Task: estimate the r²SCAN-D4/SMD//B3LYP-D4 with no outer waters result for the aqueous conversion of [Ce(C5H8NO2)(H2O)7]²⁺ (tricapped trigonal prismatic, doublet, ligand bound by 1 amine N and 1 carboxyl O) to [Ce(C5H8NO2)(H2O)7]²⁺ (square antiprismatic, doublet, ligand bound by 1 carboxyl O) (ligand, in any protonation state: L-prolinate) (remark: not checked against measurements; Ce's f orbital was held fixed, which can move it by several kJ/mol).
Answer: standard free energy change ΔG° at 25 °C -0.3 kJ mol⁻¹

Task: estimate the ωB97M-V/SMD//B3LYP-D4 with no outer waters result for the aqueous conversion of [Pb(H3SiO4)(OH)(H2O)2] (seesaw, singlet, ligand bound by 1 O, protonated at O ×3) to [Pb(H3SiO4)(OH)(H2O)] (trigonal pyramidal, singlet, ligand bound by 1 O, protonated at O ×3) (balanced by liquid water; ligand, in any protonation state: silicate) (remark: not checked against measurements).
Answer: standard free energy change ΔG° at 25 °C -5.8 kJ mol⁻¹

Task: estimate the PBE0-D3(BJ)/SMD//B3LYP-D4 with no outer waters result for the aqueous conversion of [Y(C2O4)(OH)(H2O)5] (dodecahedral, singlet, ligand bound by 2 carboxyl O) to [Y(C2O4)(OH)(H2O)3] (trigonal prismatic, singlet, ligand bound by 2 carboxyl O) (balanced by liquid water; ligand, in any protonation state: oxalate) (remark: not checked against measurements).
Answer: standard free energy change ΔG° at 25 °C -3.4 kJ mol⁻¹

Task: estimate the ωB97M-V/SMD//B3LYP-D4 with 12 explicit outer waters and a learned potential's vibrations result for the aqueous conversion of [Ag(C2H4NO2)2]⁻ (linear, singlet, ligand bound by 2 amine N) to [Ag(C2H4NO2)2]⁻ (T-shaped, singlet, ligand bound by 2 amine N and 1 carboxyl O) (ligand, in any protonation state: glycinate) (remark: not checked against measurements; unsure by about 10 kJ/mol).
Answer: standard free energy change ΔG° at 25 °C 13.0 kJ mol⁻¹

Q: What does r²SCAN-D4/SMD//B3LYP-D4 with no outer waters give for the aqueous conversion of [Pb(C2H7NO)2(H2O)]²⁺ (roughly square pyramidal, singlet, ligand bound by 2 alcohol OH and 2 amine N, protonated at coordinated alcohol O ×2) to [Pb(C2H7NO)2(H2O)2]²⁺ (square pyramidal, singlet, ligand bound by 1 alcohol OH and 2 amine N, protonated at alcohol O and coordinated alcohol O) (balanced by liquid water; ligand, in any protonation state: ethanolamine) (remark: not checked against measurements)?
A: The standard free energy change ΔG° at 25 °C is 17.6 kJ mol⁻¹.

Q: What does ωB97M-V/SMD//B3LYP-D4 with 12 explicit outer waters and a learned potential's vibrations give for the aqueous conversion of [Mg(SO4)(OH)(H2O)4]⁻ (octahedral, singlet, ligand bound by 1 sulfuryl O) to [Mg(SO4)(OH)(H2O)3]⁻ (trigonal bipyramidal, singlet, ligand bound by 1 sulfuryl O) (balanced by liquid water; ligand, in any protonation state: sulfate) (remark: not checked against measurements; unsure by about 10 kJ/mol)?
A: The standard free energy change ΔG° at 25 °C is 38.0 kJ mol⁻¹.

Q: What does ωB97M-V/SMD//B3LYP-D4 with no outer waters give for the aqueous conversion of [Ca(HSO4)(H2O)7]⁺ (square antiprismatic, singlet, ligand bound by 1 sulfuryl O, protonated at sulfuryl O) to [Ca(HSO4)(H2O)6]⁺ (dodecahedral, singlet, ligand bound by 2 sulfuryl O, protonated at sulfuryl O) (balanced by liquid water; ligand, in any protonation state: sulfate) (remark: not checked against measurements)?
A: The standard free energy change ΔG° at 25 °C is 0.9 kJ mol⁻¹.

Q: What does PBE0-D3(BJ)/SMD//B3LYP-D4 with no outer waters give for the aqueous conversion of [Co(C3H4N2)2(H2O)4]³⁺ (octahedral, singlet, ligand bound by 2 ring N, protonated at ring N ×2) to [Co(C3H4N2)2(H2O)4]³⁺ (octahedral, quintet, ligand bound by 2 ring N, protonated at ring N ×2) (ligand, in any protonation state: imidazole) (remark: not checked against measurements)?
A: The standard free energy change ΔG° at 25 °C is 15.0 kJ mol⁻¹.

Q: What does LC-ωPBE-D3(BJ)/SMD//B3LYP-D4 with no outer waters give for the aqueous conversion of [Mn(C4H3O6)(H2O)3]⁻ (octahedral, sextet, ligand bound by 1 alcohol O and 2 carboxyl O, protonated at alcohol O) to [Mn(C4H4O6)(OH)(H2O)2]⁻ (octahedral, sextet, ligand bound by 2 alcohol OH and 1 carboxyl O, protonated at coordinated alcohol O ×2) (balanced by liquid water; ligand, in any protonation state: L-tartrate) (remark: not checked against measurements)?
A: The standard free energy change ΔG° at 25 °C is 5.9 kJ mol⁻¹.

Q: What does PBE0-D3(BJ)/SMD//B3LYP-D4 with no outer waters give for the aqueous conversion of [B(C2H4NO2)(C2H5NO2)(OH)2] (tetrahedral, singlet, ligand bound by 1 amine N and 1 carboxyl O, protonated at amine N) to [B(C2H4NO2)2(OH)] (tetrahedral, singlet, ligand bound by 2 amine N and 1 carboxyl O) (balanced by liquid water; ligand, in any protonation state: glycinate) (remark: not checked against measurements)?
A: The standard free energy change ΔG° at 25 °C is -4.6 kJ mol⁻¹.

Q: What does r²SCAN-D4/SMD//B3LYP-D4 with no outer waters give for the aqueous conversion of [In(C3H4N2)2(OH)(H2O)3]²⁺ (octahedral, singlet, ligand bound by 2 ring N, protonated at ring N ×2) to [In(C3H4N2)2(OH)(H2O)2]²⁺ (trigonal bipyramidal, singlet, ligand bound by 2 ring N, protonated at ring N ×2) (balanced by liquid water; ligand, in any protonation state: imidazole) (remark: not checked against measurements)?
A: The standard free energy change ΔG° at 25 °C is 19.5 kJ mol⁻¹.

Task: estimate the ωB97M-V/SMD//B3LYP-D4 with no outer waters result for the aqueous conversion of [CoI2(H2O)4] (octahedral, quartet) to [CoI2(H2O)3] (trigonal bipyramidal, quartet) (balanced by liquid water) (remark: not checked against measurements).
Answer: standard free energy change ΔG° at 25 °C 2.9 kJ mol⁻¹

Q: What does LC-ωPBE-D3(BJ)/SMD//B3LYP-D4 with no outer waters give for the aqueous conversion of [Ba(C4H5O6)(H2O)8]⁺ (tricapped trigonal prismatic, singlet, ligand bound by 1 carboxyl O, protonated at alcohol O ×2 and carboxyl O) to [Ba(C4H5O6)(H2O)6]⁺ (tricapped trigonal prismatic, singlet, ligand bound by 2 alcohol OH and 1 carboxyl O, protonated at carboxyl O and coordinated alcohol O ×2) (balanced by liquid water; ligand, in any protonation state: L-tartrate) (remark: not checked against measurements)?
A: The standard free energy change ΔG° at 25 °C is 0.0 kJ mol⁻¹.

Task: estimate the LC-ωPBE-D3(BJ)/SMD//B3LYP-D4 with no outer waters result for the aqueous conversion of [Zr(C6H5O)(OH)3(H2O)2] (distorted octahedral, singlet, ligand bound by 1 phenolic O) to [Zr(C6H5O)(OH)3(H2O)] (trigonal bipyramidal, singlet, ligand bound by 1 phenolic O) (balanced by liquid water; ligand, in any protonation state: phenolate) (remark: not checked against measurements).
Answer: standard free energy change ΔG° at 25 °C 16.2 kJ mol⁻¹

Task: estimate the LC-ωPBE-D3(BJ)/SMD//B3LYP-D4 with no outer waters result for the aqueous conversion of [Pt(C2H6NO)(OH)3(H2O)] (octahedral, singlet, ligand bound by 1 alcohol O and 1 amine N) to [Pt(C2H7NO)(OH)4] (octahedral, singlet, ligand bound by 1 alcohol OH and 1 amine N, protonated at coordinated alcohol O) (balanced by liquid water; ligand, in any protonation state: ethanolamine) (remark: not checked against measurements).
Answer: standard free energy change ΔG° at 25 °C 8.5 kJ mol⁻¹

Q: What does LC-ωPBE-D3(BJ)/SMD//B3LYP-D4 with no outer waters give for the aqueous conversion of [WO2(C2H2O3)(OH)2]²⁻ (distorted octahedral, singlet, ligand bound by 1 alcohol O and 1 carboxyl O) to [WO3(C2H2O3)(H2O)]²⁻ (octahedral, singlet, ligand bound by 1 alcohol O and 1 carboxyl O) (balanced by liquid water; ligand, in any protonation state: glycolate) (remark: not checked against measurements)?
A: The standard free energy change ΔG° at 25 °C is 9.5 kJ mol⁻¹.

Task: estimate the PBE0-D3(BJ)/SMD//B3LYP-D4 with no outer waters result for the aqueous conversion of [Co(C6H5N3)(OH)(H2O)4]²⁺ (octahedral, singlet, ligand bound by 1 ring N, protonated at ring N) to [Co(C6H4N3)(H2O)5]²⁺ (octahedral, quintet, ligand bound by 1 ring N) (balanced by liquid water; ligand, in any protonation state: benzotriazole) (remark: not checked against measurements).
Answer: standard free energy change ΔG° at 25 °C -37.9 kJ mol⁻¹

Task: estimate the ωB97M-V/SMD//B3LYP-D4 with no outer waters result for the aqueous conversion of [Pd(C10H12N2O8)]²⁻ (square planar, singlet, ligand bound by 2 amine N and 2 carboxyl O) to [Pd(C10H12N2O8)(H2O)]²⁻ (square planar, singlet, ligand bound by 2 amine N and 1 carboxyl O) (balanced by liquid water; ligand, in any protonation state: ethylenediaminetetraacetate) (remark: not checked against measurements).
Answer: standard free energy change ΔG° at 25 °C 20.8 kJ mol⁻¹

Q: What does LC-ωPBE-D3(BJ)/SMD//B3LYP-D4 with no outer waters give for the aqueous conversion of [Ge(C3H2O4)(H2O)] (trigonal pyramidal, singlet, ligand bound by 2 carboxyl O) to [Ge(C3H3O4)(OH)(H2O)] (trigonal pyramidal, singlet, ligand bound by 1 carboxyl O, protonated at carboxyl O) (balanced by liquid water; ligand, in any protonation state: malonate) (remark: not checked against measurements)?
A: The standard free energy change ΔG° at 25 °C is 16.8 kJ mol⁻¹.

Q: What does ωB97M-V/SMD//B3LYP-D4 with no outer waters give for the aqueous conversion of [Ca(C4H5O6)(H2O)7]⁺ (square antiprismatic, singlet, ligand bound by 1 carboxyl O, protonated at alcohol O ×2 and carboxyl O) to [Ca(C4H5O6)(H2O)6]⁺ (capped trigonal prismatic, singlet, ligand bound by 1 carboxyl O, protonated at alcohol O ×2 and carboxyl O) (balanced by liquid water; ligand, in any protonation state: L-tartrate) (remark: not checked against measurements)?
A: The standard free energy change ΔG° at 25 °C is -1.6 kJ mol⁻¹.

Task: estimate the PBE0-D3(BJ)/SMD//B3LYP-D4 with no outer waters result for the aqueous conversion of [ReO3(C3H3O4)(H2O)2] (distorted octahedral, singlet, ligand bound by 1 carboxyl O, protonated at carboxyl O) to [ReO3(C3H4O4)(OH)] (trigonal bipyramidal, singlet, ligand bound by 1 carboxyl O, protonated at carboxyl O ×2) (balanced by liquid water; ligand, in any protonation state: malonate) (remark: not checked against measurements).
Answer: standard free energy change ΔG° at 25 °C -10.9 kJ mol⁻¹

Q: What does ωB97M-V/SMD//B3LYP-D4 with no outer waters give for the aqueous conversion of [Ce(C10H12N2O8)(H2O)2] (distorted dodecahedral, singlet, ligand bound by 2 amine N and 4 carboxyl O) to [Ce(C10H12N2O8)(H2O)] (pentagonal bipyramidal, singlet, ligand bound by 2 amine N and 4 carboxyl O) (balanced by liquid water; ligand, in any protonation state: ethylenediaminetetraacetate) (remark: not checked against measurements)?
A: The standard free energy change ΔG° at 25 °C is 15.4 kJ mol⁻¹.

Task: estimate the ωB97M-V/SMD//B3LYP-D4 with no outer waters result for the aqueous conversion of [Bi(C2H4NO2)(OH)(H2O)3]⁺ (pentagonal pyramidal, singlet, ligand bound by 1 amine N and 1 carboxyl O) to [Bi(C2H4NO2)(OH)(H2O)]⁺ (seesaw, singlet, ligand bound by 1 amine N and 1 carboxyl O) (balanced by liquid water; ligand, in any protonation state: glycinate) (remark: not checked against measurements).
Answer: standard free energy change ΔG° at 25 °C -0.6 kJ mol⁻¹

Task: estimate the LC-ωPBE-D3(BJ)/SMD//B3LYP-D4 with no outer waters result for the aqueous conversion of [Mo(C4H4O6)(H2O)3]⁺ (octahedral, quartet, ligand bound by 1 alcohol OH and 2 carboxyl O, protonated at alcohol O and coordinated alcohol O) to [Mo(C4H4O6)(H2O)4]⁺ (octahedral, quartet, ligand bound by 1 alcohol O and 1 carboxyl O, protonated at alcohol O and carboxyl O) (balanced by liquid water; ligand, in any protonation state: L-tartrate) (remark: not checked against measurements).
Answer: standard free energy change ΔG° at 25 °C 10.4 kJ mol⁻¹